First-principles data

PBE+rVV10L gives NbPtS4 (P2/m) a density of electronic states g(E) within roughly 0.2 eV on either side of the Fermi level of 0.614 states/eV per atom.